DFT results

orthorhombic Ca3GeO (Imma) by GGA-PBEsol (remark: without LO-TO splitting) -> highest-frequency Γ mode without LO–TO splitting 381 cm-1